Simulation summary

When the etch step (*O)SiF3 + CH2F2(g) → *OCH2F + SiF4(g) (CH2F2 breaking the last Si-O back bond; once the site has reacted with 2 HF) on amorphous SiO2 with a surface OH concentration of 4.1 × 10¹⁴ cm⁻² (at the Si atom initially coordinated to three F at 1.56, 1.57 and 1.57 Å and one O at 1.60 Å, breaking the 1.60 Å bond, 1.45 nm² supercell) is calculated with rev-vdW-DF2//r2SCAN+rVV10 (remark: not checked against measurements; a better way to the gas may need less; one patch of a glass that a learned potential made; one site of one small amorphous model; the surface is metastable, as it has a lower form), the desorption energy of the gaseous product is 0.28 eV.